{"compound": "an O vacancy with added H and F near the interface of SiO2 on the polar faces of 4H-SiC", "system": "0.9 Å into the amorphous SiO2 from interface 1, the Si face, (0001), of 4H-SiC against SiO2", "method": "DFT (r2SCAN)", "remark": "one site in one model; its depth differs with its charge; the same calculation in HSE06 missed its lab check", "defect level (+2/0) above E_V of 4H-SiC [eV]": 0.79}